CH$_3$OH* → CH$_3$O* + H* on Mo(110) precovered with 10.7 O/nm², slab area 1.12 × 10⁻¹⁴ cm² per cell / r2SCAN+rVV10//rev-vdW-DF2 (remark: the same calculation in rev-vdW-DF2 missed its lab check on clean surfaces' barriers; the layer has a lower arrangement that the search missed) / barrier height from the adsorbed reactant to the transition state: 0.73 eV / difference in gas-referenced transition-state energy between the covered and clean surfaces (covered − clean): 0.26 eV
the aqueous equilibrium [Fe(C10H13N2O8)(H2O)] ⇌ [Fe(C10H12N2O8)(H2O)]⁻ + H⁺, ligand, in any protonation state: ethylenediaminetetraacetate / ωB97M-V/SMD//B3LYP-D4 with 12 explicit outer waters (remark: this method missed its lab check; the method's mean absolute error on like measurements is 1.6 log units) / pK_a at 25 °C: -0.1 / standard molar Gibbs energy of reaction at 25 °C: -0.5 kJ/mol
trimolybdenum silicide (Mo$_3$Si) (Pm$\bar{3}$n), Pd$_{i}$ diffusion / optB86b-vdW on r2SCAN geometries (remark: not checked against measurements) / barrier to long-range 3D migration: 1.33 eV / formation energy of the highest transition state for Pd migration, referenced to bulk Pd: 7.01 eV
Mn(CF$_3$)(CO)$_3$⁻ + CO⁺ ion-pair channel of gas-phase Mn(CF$_3$)(CO)$_4$ under electron impact / r2SCAN-D4//ωB97X-D3(BJ) (remark: not checked against measurements; the double hybrid and the other functionals disagree) / thermochemical onset at 0 K: 13.06 eV
gas-phase dissociative electron attachment e⁻ + InBr3(NCMe) → InBr3⁻ + MeCN, NCMe: acetonitrile / CCSD(T)//ωB97X-D3(BJ) (remark: not checked against measurements) / thermochemical onset at 0 K: -1.56 eV
4H-carborundum, N atom occupying a C lattice site complexed with a Sc atom occupying a Si lattice site, 4H polytype, charge 0, on the C site with 4 Si at 1.88 to 1.90 Å and the Si site with 4 C at 1.88 to 1.89 Å, atom: N with 3 Si at 1.83 Å and 1 Sc at 2.11 Å, part of the defect / HSE06 ΔSCF on r2SCAN geometries (remark: such values missed their lab check) / ΔE$_B$(N 1s) relative to N_C (q = +1): -1.17 eV
bare Ag(111), ordered monolayer of the phosphonic acid C11H25O3P (R-PO(OH)2 → RPO3H* + ½ H2, R = undecyl), 3.47 molecules per nm², 1 per cell / rev-vdW-DF2 (remark: this kind of calculation missed its lab check) / d$_{SAM}$ (top uncoated-surface atom to top adsorbate atom, excl. H): 12.1 Å
molybdenum(IV) sulfide (MoS$_2$) (P6$_3$/mmc), 2H structure, tensile strain applied along [10$\bar{1}$0], other strain components free to relax / r2SCAN+rVV10 / minimum phonon frequency over q-points commensurate with a small supercell at a tensile strain of 22.5% (excluding acoustic modes at Γ, imaginary given as negative): 0.56 THz
decomposition CHNH$_2$* → NH$_2$* + CH* on CuAl(001) in its η2 phase (Al/Cu-terminated, axes b < c < a) / RPBE//rev-vdW-DF2 (remark: not checked against measurements) / reaction energy for separately adsorbed reactants and products: -0.76 eV
H-covered Ru(0001) (θ = 1 ML, fcc sites), C atom (in C8H22N2Si; bonded to 3 H and C; C-C 1.53 Å) of reacted SiH2(NHtBu)2 (turned into C8H23N2Si (with H from the slab, on Ru)), adsorbed at a surface density of 0.63 × 10¹⁴ per cm² / RPBE ΔSCF on r2SCAN+rVV10 geometries (remark: its lab check passed, but had no case like this; other products may be lower; the hole is probably overscreened in this small cell) / E$_B$(C 1s) (E$_F$ = 0, calibrated to one experimental line): 284.75 eV
fluorinated monoclinic HfO2(-111), with 18.3 F per nm², one impact of a neutral 50 eV Ar atom, incident along the normal, aimed at a point 0.1 Å from the highest Hf atom, on a line that passes 0.54 Å from F 1.8 Å above the top and 0.10 Å from Hf at the top, slab at 0 K / r2SCAN (remark: not checked against measurements; one trajectory, not a mean) / permanent energy change of the relaxed substrate and any sputtered or scattered species at rest, referenced to the unbombarded substrate and free projectile: 7.93 eV
the reaction Ni(dmap)2* → Ni(CH3N(CH3)CHCH(CH3)O)(dmap)* + H* on Ni/Si-terminated NiSi(111) precovered with 3.9 CH3 per nm², 1.54 nm² cell, dmap: 1-dimethylamino-2-propoxide / harmonic transition-state theory on RPBE//rev-vdW-DF2 (remark: a bond is so stretched that an adsorbate may be little more than its pieces; the layer rearranges into a higher form than its reference, and a lower one may exist; may be too fast, as any rise to the separated fragments isn't counted) / base-10 logarithm of the forward reaction rate constant in s⁻¹ at 200 °C: -8.6 / base-10 logarithm of the forward reaction rate constant in s⁻¹ at 300 °C: -4.7 / base-10 logarithm of the forward reaction rate constant in s⁻¹ at 400 °C: -1.9
reaction Ir(hfac)(CO)2* → Ir(hfac)(CO)* + CO* on Ir(100), hfac: hexafluoroacetylacetonate / harmonic transition-state theory on rev-vdW-DF2 (remark: this method missed its lab check on barriers; a bond is so stretched that an adsorbate may be little more than its pieces; the barrier may be too low, as DFT didn't follow the whole path; it probably has a faster way to split) / base-10 logarithm of the per-site reverse rate constant in s⁻¹ at 300 °C and unit coverages: 3.8
perovskite BaTiO$_3$ with 2 Ba replaced by Sr and 2 Ti by Zr in a supercell of 8 formula units, SG Cm, 1 SQS, stress = 0, pseudocubic a ≤ b ≤ c / PBEsol on r2SCAN+rVV10 geometries (remark: not checked against measurements) / average BEC of O along a: -2.99 e / ⟨Z*$_{bb}$⟩ of O: -2.99 e / average Born effective charge of O along the c axis: -2.79 e
bond scission of adsorbed CH$_3$NH that gives CH$_3$N* and H* on platinum (111) / r2SCAN+rVV10//rev-vdW-DF2 (remark: not checked against measurements) / reaction energy for separately adsorbed reactants and products: -0.43 eV
InGaZnO4 (R3m) with Br on 6.25% of the O sites (3.1×10²¹ cm⁻³), crystal with Ga and Zn in separate layers, periodic array of neutral dopants, site beside 1 Ga and 3 Zn, at the undoped r2SCAN lattice, site symmetry 3m, no spin-orbit coupling / LAK on r2SCAN geometries (remark: the same calculation in HSE06 missed its lab check; the structure may be peculiar to so small a cell) / c-axis optical effective mass of the undoped host at the same electron density in the rigid-band approximation: 0.960 m_0 / in-plane (⊥ c) electron optical mass for the rigid-band host at equal carrier concentration: 0.555 m_0
diamond cubic Si (Fd-3m), In on Si's site next to interstitial Ni, net spin 1 μB at charge 0 and 0 μB at charge -1, in a metastable form at charge -1 / HSE06 + one-dimensional multiphonon theory (remark: other routes probably dominate; depends on where the coupling is taken; such values missed their lab check badly, and real capture can be far faster) / electron capture cross-section σ$_n$ at 300 K via direct multiphonon emission, defect charge q = 0 before capture: 8.5e-19 cm² / electron capture cross-section σ$_n$ at 150 K via direct multiphonon emission, defect charge q = 0 before capture: 6.3e-20 cm² / electron capture cross-section σ$_n$ at 450 K via direct multiphonon emission, defect charge q = 0 before capture: 3.7e-18 cm² / C$_n$ (300 K, direct multiphonon capture, defect charge q = 0 before capture): 1.8e-11 cm³/s / E$_σ$ for electron capture near 300 K, initial charge state q = 0: 0.10 eV
heavily silicon-doped InN (P63mc, 6.25% of the indium replaced, 2.0×10²¹ dopant atoms/cm³), periodic dopants in charge state q = 0, undoped lattice parameters from r2SCAN, w/o SOC / r2SCAN (remark: the same calculation in HSE06 missed its lab check) / blue shift of the absorption edge of the undoped host at the same electron concentration in jellium: 2.300 eV / m*$_{opt}$ (undoped host + jellium, same electron concentration): 0.577 m_0 / unscreened plasma frequency of the undoped host with the same number of electrons in a jellium background: 2.19 eV
the reaction AlH(CH3)2* → AlH(CH3)* + CH3* on Al-terminated Al3Ta(110) precovered with 5.7 I per nm², 1.4 nm² cell / harmonic transition-state theory on RPBE//rev-vdW-DF2 (remark: the layer rearranges into a higher form than its reference, and a lower one may exist; any barrier to entering the layer is left out; only an estimate, as no saddle converged; further bonds break past the saddle) / log₁₀ of the reaction probability per gas-surface collision at 300 °C, without blocking by the layer: -9.0
amorphous In-Ga-O with In:Ga = 1:1, O atom (bonded to 2 In and 2 Ga; 3.57 Å from the defect) at an O vacancy (charge +2; the missing O was bonded to 3 In and 1 Ga; nearest metals In at 2.4 Å, In at 2.5 Å, Ga at 2.7 Å, In at 2.7 Å and Ga at 3.2 Å) / r2SCAN (remark: not checked against measurements; a learned potential made the glass; the structure isn't a minimum in HSE06; without the cell's charged background, about 0.2 eV higher per unit of positive charge; with the core hole its sign may differ) / O 1s binding energy shift without final-state effects, relative to the O average in the defect-free film: 0.66 eV / initial-state contribution to the O 1s binding energy shift, referenced to the same atom with no defect present: 0.09 eV
transition state of the gas-phase abstraction Rh(MeCp)(chd) + Br → Rh(cyclo[CH2CHCHCHCHCH])(MeCp) + HBr, doublet path; chd: 1,3-cyclohexadiene / ωB97X-D3(BJ) / magnitude of the imaginary wavenumber: 805 cm^-1 / Hirshfeld fragment charge (first reactant): 0.25 e / N$_α$ − N$_β$ on the first reactant fragment: 0.74
Mg and Zr co-doped wurtzite Al$_{0.75}$Sc$_{0.25}$N (8.33% and 8.33% of cation sites, respectively), σ = 0, Al$_{28}$Sc$_{12}$Zr$_4$Mg$_4$N$_{48}$ SQS (one configuration), lowest path found for P reversal of 48 f.u., no constraint on the path / HSE06 on r2SCAN+rVV10 geometries (remark: not checked against measurements) / energy barrier for polarization reversal: 44.6 meV per formula unit
amorphous In-Ga-Zn oxide (In:Ga:Zn = 2:1:1), O atom (neighbours Ga at 1.83 Å (which has 4 O), Zn at 1.90 Å (4 O), In at 2.11 Å (6 O)), defect-free, quenched sample 7, 1 eV broadening, energy scale calibrated to ZnO's measured peak / LAK with a full core hole on r2SCAN geometries (remark: such values missed their lab check; a learned potential made the glass) / X-ray absorption onset E$_{onset}$ at the O K edge (0.25 Mb criterion): 532.19 eV / O K-edge XAS centroid (528–548 eV): 538.76 eV / energy of the 1st of 3 peaks in the oxygen K-edge X-ray absorption spectrum: 533.6 eV / O K-edge NEXAFS peak energy (2nd peak out of 3): 535.8 eV / O K-edge photoabsorption peak location (no. 3 of 3): 538.5 eV
Hf$_{0.5}$Zr$_{0.5}$O$_2$ in the polar orthorhombic (Pca2₁) phase with anion-site C (3.12%) and compensating vacancies on 3.12% of the O sites, relaxed lattice parameters and positions (zero stress), one Hf$_{16}$Zr$_{16}$C$_2$O$_{60}$ SQS, no configurational averaging / HSE06 (remark: not checked against measurements) / B$_{VRH}$: 215 GPa / Hill shear modulus, G$_H$: 102 GPa
bare GaSb(110), etch step CH2F2(g) → CH2F (on 1 Sb) + F (on 1 Ga) (CH2F2 breaking its C-F bond), 1.58 nm² cell / transition-state theory on r2SCAN+rVV10 (remark: not checked against measurements) / log₁₀[r(1 Torr, 25 °C)/s⁻¹] for reaction from the gas phase (r per free site): -6.5 / log₁₀[r(1 Torr, 250 °C)/s⁻¹] for reaction from the gas phase (r per free site): -2.9 / log₁₀[r(1 Torr, 600 °C)/s⁻¹] for reaction from the gas phase (r per free site): -0.7 / log10 of the rate constant in s⁻¹ for reaction from the adsorbed state at 25 °C: -0.9 / log10 of the rate constant in s⁻¹ for reaction from the adsorbed state at 250 °C: 4.7 / log10 of the rate constant in s⁻¹ for reaction from the adsorbed state at 600 °C: 7.7
ordered Hf$_{0.5}$Zr$_{0.5}$O$_2$ (Pc), Ga atom occupying a Hf lattice site complexed with a La atom occupying a Zr lattice site, polar orthorhombic phase, Hf and Zr in alternate (001) planes, charge -1, spin 1/2, about C1 symmetry, nucleus: Hf with 7 O at 2.02 to 2.31 Å, 2.12 Å from the atom with the most spin / r2SCAN on HSE06 geometries (remark: this charge is never the stable one; the isotropic part lacks core polarization) / ¹⁷⁷Hf isotropic hyperfine parameter a$_{iso}$: -7.08 MHz / dipolar ¹⁷⁷Hf hyperfine coupling constant T (A∥ = a$_{iso}$ + 2T): 1.28 MHz
amorphous Ga-Zn-O with Ga:Zn = 1:2, O atom (bonded to 1 Ga and 3 Zn; 2.95 Å from the defect) at an O vacancy holding one H (charge +1; as H on metal; the missing O was bonded to 1 Ga and 2 Zn; nearest metals Ga at 1.7 Å, Zn at 1.9 Å, Zn at 3.3 Å, Zn at 3.3 Å and Ga at 3.3 Å) / LAK on r2SCAN geometries (remark: such values missed their lab check; a learned potential made the glass) / electric quadrupole coupling constant C_Q of the O-17 nucleus: 2.48 MHz
TaN (P-6m2), Ga on Ta's site / r2SCAN / net Bader charge of gallium: 0.94 e / atomic magnetic moment of gallium: 0 μ_B / d$_{min}$(Ga-N): 2.31 Å / d$_{min}$(Ga-Ta): 2.88 Å
a-Ga$_2$O$_3$, Ga atom (with a share of the trapped electrons; neighbours O at 1.90, 1.90 and 1.94 Å; H at 2.13 Å; nearest metal Ga at 2.41 Å; 1.68 Å from the defect) at an O vacancy holding one H (charge -1; as H on metal; the missing O was bonded to 3 Ga; nearest metals Ga at 1.7 Å, Ga at 1.7 Å, Ga at 2.0 Å, Ga at 3.3 Å and Ga at 3.3 Å) / HSE06 ΔSCF on r2SCAN geometries (remark: not checked against measurements; a learned potential made the glass; metals trap two of the electrons; without the cell's charged background, about 0.2 eV higher per unit of positive charge) / Ga 2p core-level binding energy shift relative to the Ga average in the defect-free film: -1.00 eV
insertion MoO$_2$Br$_2$(g) + SiHCl(g) → MoO$_2$(SiHBrCl)Br(g) / ωB97X-D3(BJ) / relative entropy ΔS of the singlet TS in step 2 of 2 at 298 K and 1 bar (separated reactants as zero): -179.1 J/(mol K) / zero-point vibrational energy (ZPVE) of the transition state relative to the separated reactants for singlet step 2 of 2: 9.2 kJ/mol
amorphous CaMgSi2O6, reaction Si-O + HF → Si-F + H-O of one molecule with one Si-O bond, at one 1.62 Å bond picked for a low transition state, with the attacked Si bonded to 4 O, and the leaving O to 1 Si and 2 Mg at angles of 110° and 120° to the bond / r2SCAN on r2SCAN+rVV10 geometries (remark: barely checked against measurements; a learned potential made the glass; other bonds change too; probably about 0.2 eV too low, to judge by coupled cluster on molecules; the search is unsure in glasses with a metal; the highest of 2 saddles; includes the molecule's move from another atom, where it may react more easily; the attacked bond doesn't fully break) / activation energy relative to the molecule's lowest-energy state next to the bond: 0.10 eV
rhombohedral perovskite lanthanum aluminum oxide, Si atom occupying an Al lattice site complexed with H in an interstitial position, charge 0, C1 symmetry, local vibrational mode: the 2nd highest of 3 / r2SCAN (remark: may depend on the cell's size and k-points) / harmonic vibrational frequency: 1370 cm^-1 / ω$_{harm}$ (defect H → D): 994 cm^-1 / ¹⁸O-labelled mode wavenumber in the harmonic approximation (label replacing one ¹⁶O at 1.99 Å from the H of the defect): 1367 cm^-1